According to one-shot HSE06 on r²SCAN+rVV10 orbitals and geometries, a freestanding (011)-oriented Hf0.5Zr0.5O2 thin film 8 cation layers thick, cut from the ferroelectric orthorhombic Pca2_1 phase (spontaneous polarization along c, Hf/Zr/Hf/Zr plane sequence, top and bottom surfaces each with 1 HF added per 37 Å²) (remark: not checked against measurements; includes the effect of the field from its faces' net charge; it may have no barrier to the lower form; only metastable) has an excess energy per surface area (mean of both faces, relative to the crystal and free HF at 0 K) of 0.601 J/m² and an energy relative to the bulk monoclinic (P21/c) phase and free HF at 0 K of 241.9 meV per cation. At the r²SCAN on r²SCAN+rVV10 geometries level, a free-standing ZrO2 slab (parent phase: non-polar orthorhombic Pbcn, orientation: (101), cation layers: 8) (indices in the a, b, c = 5.0, 5.6, 5.2 Å setting, adsorbate-free) (remark: not checked against measurements; the Pbcn crystal isn't quite a minimum; the film left that phase as it relaxed, and what it became depends on the search) shows an excess energy per surface area (mean of both faces, relative to the crystal) of 1.093 J/m², an energy relative to the bulk monoclinic (P21/c) phase of 471.6 meV per cation and a magnitude of the difference between its faces' vacuum levels of 0.01 eV. According to LDA on r²SCAN+rVV10 geometries, a freestanding (011)-oriented HfO2 thin film 8 cation layers thick, cut from the ferroelectric orthorhombic Pca2_1 phase ([001] polar axis, added O coverage of 1 per 37 Å² on each face, bound as peroxide) (remark: not checked against measurements; includes the effect of the field from its faces' net charge; it may have no barrier to the lower form; only metastable) has an excess energy per surface area (mean of both faces, relative to the crystal and free O2 at 0 K) of 1.844 J/m² and an energy relative to the bulk monoclinic (P21/c) phase and free O2 at 0 K of 583.0 meV per cation.